## La4Ga2O9 cuspidine
r²SCAN shifted to the HSE06 gap results
refractive index in the long-wavelength limit: 1.88
ε_∞: 3.55
589 nm refractive index: 1.92
optical anisotropy Δn in the long-wavelength limit: 0.014
birefringence value (Δn) at λ = 589 nm: 0.015
V-number: 41

## CaThN2 (No. 141)
r²SCAN shifted to the HSE06 gap results
refractive index in the long-wavelength limit: 2.54
ε_∞: 6.47
589 nm refractive index: 2.78
optical anisotropy Δn in the long-wavelength limit: 0.013
birefringence value (Δn) at λ = 589 nm: 0.049
direct optical absorption onset E_onset at 1 μm⁻¹: 2.40 eV